First-principles data

Task: estimate the r2SCAN result for In$_5$Al$_3$P$_2$Sb$_6$ (No. 6).
Answer: E$_{mix}$ (ref. Al$_4$PSb$_3$ and In$_4$PSb$_3$, both R3m) 10.87 meV/atom